First-principles data

We ran DFT-r2SCAN on the (170) surface of TaFeB3 [Cmcm] and found that its surface energy is 2.31 J/m2. We ran r²SCAN+rVV10 on the (0001) surface of Bi3InSe6 [R3m] and found that its surface energy is 0.15 J/m2. We ran DFT (LDA) on a (10-10) slab of InMg3 [P63/mmc] and found that its surface energy is 0.68 J/m2. When a (100) slab of Hf3O10Sr4 [I4/mmm] is calculated with DFT-r2SCAN, the surface energy is 1.17 J/m2.